Formula, Space group, System, Functional, Remark, Result
alpha-Al₂O₃, R3̄c, carbon substituting for aluminum, r²SCAN, -, unpaired electrons (charge +1) 0.0; unpaired electrons (charge 0) 1; unpaired electrons (charge -1) 0.0; unpaired electrons (charge -2) 1; unpaired electrons (charge -3) 0.0; unpaired electrons (charge -4) 1
ferroelectric LiTaO3, R3c, La on Ta's site, r²SCAN, -, unpaired electrons (charge +4) 0.0; unpaired electrons (charge +2) 0.0; unpaired electrons (charge -1) 1; unpaired electrons (charge -2) 0.0
ZrHfO₄, Cmmm, germanium substituting for zirconium, r²SCAN, -, unpaired electrons (charge +1) 1; unpaired electrons (charge 0) 0.0; unpaired electrons (charge -2) 0.0
ZrO₂, Pca2₁, titanium substituting for zirconium, r²SCAN, the spin is unsure, "unpaired electrons (charge +2) 0.0; unpaired electrons (charge 0) 0.0; unpaired electrons (charge -1) 1; unpaired electrons (charge -2) 2; local moment on the Ti atom (charge -1, in its PAW sphere) 0.87 μB; local moment on the Ti atom (charge -2, in its PAW sphere) 1.43 μB"
AlSb, -, tungsten substituting for aluminum, r²SCAN+rVV10, the spin is unsure, "unpaired electrons (charge +1) 2; unpaired electrons (charge 0) 3; local moment on the W atom (charge +1, in its PAW sphere) 1.76 μB; local moment on the W atom (charge 0, in its PAW sphere) 2.27 μB"
MgO, -, titanium in an interstitial position, r²SCAN, the spin is unsure; a lower state may be missing; the guest may have taken a host atom's site, unpaired electrons (charge +4) 0.0
GeAsSe, Pnna, interstitial Ni, r²SCAN+rVV10, a lower state may be missing, "unpaired electrons (charge +1) 1; unpaired electrons (charge 0) 0.0; local moment on the Ni atom (charge +1, in its PAW sphere) 0.77 μB"
rhombohedral AlF₃, -, molybdenum substituting for aluminum, r²SCAN, the spin is unsure, "unpaired electrons (charge +3) 0.0; unpaired electrons (charge +2) 1; unpaired electrons (charge +1) 2; unpaired electrons (charge 0) 3; unpaired electrons (charge -1) 2; local moment on the Mo atom (charge +2, in its PAW sphere) 0.85 μB"
GaInZnO₄, R3m, manganese substituting for zinc, r²SCAN, -, "unpaired electrons (charge +3) 2; unpaired electrons (charge +2) 3; unpaired electrons (charge +1) 4; unpaired electrons (charge 0) 5; local moment on the Mn atom (charge +3, in its PAW sphere) 1.92 μB; local moment on the Mn atom (charge +2, in its PAW sphere) 2.81 μB"
tetragonal GeO₂, -, zinc substituting for germanium, r²SCAN, -, unpaired electrons (charge -1) 1; unpaired electrons (charge -2) 0.0
h-BN, P6₃/mmc, silicon substituting for boron, r²SCAN+rVV10, -, "unpaired electrons (charge +1) 0.0; unpaired electrons (charge 0) 1; unpaired electrons (charge -1) 0.0; local moment on the Si atom (charge 0, in its PAW sphere) 0.26 μB"
trigonal NbLiO₃, -, ruthenium substituting for niobium, r²SCAN, the spin is unsure, unpaired electrons (charge +3) 0.0; unpaired electrons (charge +2) 1; unpaired electrons (charge +1) 2; unpaired electrons (charge 0) 3; unpaired electrons (charge -1) 2; unpaired electrons (charge -2) 1
AlN, -, vanadium substituting for aluminum, r²SCAN, -, "unpaired electrons (charge +2) 0.0; unpaired electrons (charge +1) 1; unpaired electrons (charge 0) 2; unpaired electrons (charge -1) 3; local moment on the V atom (charge +1, in its PAW sphere) 0.96 μB; local moment on the V atom (charge 0, in its PAW sphere) 1.80 μB"
tungstenite (WS₂), P6₃/mmc, titanium substituting for tungsten, r²SCAN+rVV10, the spin is unsure, "unpaired electrons (charge 0) 0.0; unpaired electrons (charge -1) 1; unpaired electrons (charge -2) 0.0; local moment on the Ti atom (charge -1, in its PAW sphere) 0.13 μB"
α-Ga₂O₃, -, titanium in an interstitial position, r²SCAN, the spin is unsure; a lower state may be missing, "unpaired electrons (charge +3) 1; unpaired electrons (charge +2) 0.0; local moment on the Ti atom (charge +3, in its PAW sphere) 0.76 μB"
2H-WSe₂, -, aluminum in an interstitial position, r²SCAN+rVV10, the spin is unsure; a lower state may be missing, "unpaired electrons (charge +2) 1; unpaired electrons (charge +1) 0.0; local moment on the Al atom (charge +2, in its PAW sphere) 0.12 μB"
Al₇ScN₈, Cm, "tin substituting for scandium, ordered alloy", r²SCAN, -, unpaired electrons (charge +1) 0.0; unpaired electrons (charge 0) 1; unpaired electrons (charge -1) 0.0
3R-MoS₂, R3m, indium substituting for molybdenum, r²SCAN+rVV10, the spin is unsure, "unpaired electrons (charge -2) 1; unpaired electrons (charge -3) 0.0; local moment on the In atom (charge -2, in its PAW sphere) 0.02 μB"
3C-SiC, F4̄3m, gold substituting for silicon, r²SCAN, the spin is unsure, "unpaired electrons (charge +1) 2; unpaired electrons (charge 0) 3; unpaired electrons (charge -1) 2; local moment on the Au atom (charge +1, in its PAW sphere) 0.36 μB; local moment on the Au atom (charge 0, in its PAW sphere) 0.54 μB; local moment on the Au atom (charge -1, in its PAW sphere) 0.39 μB"
ZnSe, -, carbon in an interstitial position, r²SCAN, the spin is unsure; a lower state may be missing, "unpaired electrons (charge +2) 0.0; unpaired electrons (charge +1) 1; unpaired electrons (charge -1) 1; local moment on the C atom (charge +1, in its PAW sphere) 0.17 μB; local moment on the C atom (charge -1, in its PAW sphere) 0.40 μB"
monoclinic HfO₂, P2₁/c, "boron substituting for oxygen, Wyckoff 4e, neighbour shell 3 × Hf + 1 × O, d_avg = 2.19 Å", r²SCAN, -, unpaired electrons (charge +5) 0.0; unpaired electrons (charge +3) 0.0; unpaired electrons (charge +1) 0.0; unpaired electrons (charge 0) 1; unpaired electrons (charge -1) 0.0; unpaired electrons (charge -2) 1
HfSiO₄, I4₁/amd, chlorine in an interstitial position, r²SCAN, the spin is unsure; a lower state may be missing; the guest may have taken a host atom's site, unpaired electrons (charge -3) 0.0
B-Nb₂O₅, C2/c, zirconium substituting for niobium, r²SCAN, -, unpaired electrons (charge 0) 1; unpaired electrons (charge -1) 0.0
ceria (CeO2), Fm-3m, F on O's site, r²SCAN, -, unpaired electrons (charge +1) 0.0; unpaired electrons (charge 0) 1